First-principles data

DFT-r2SCAN predicts that Pd4Ag3Ga (No. 139) has a principal component of the electric field gradient at the palladium site of -3.81 ×10²¹ V/m², a (V_xx − V_yy)/V_zz at the Pd site of 0.08, an unsigned quadrupole coupling constant (QCC) of Pd of 60.8 MHz, a highest NQR transition frequency for Pd of 18.2 MHz, a principal component of the electric field gradient at the gallium site of -1.37 ×10²¹ V/m² and a (V_xx − V_yy)/V_zz at the Ga site of 0.00.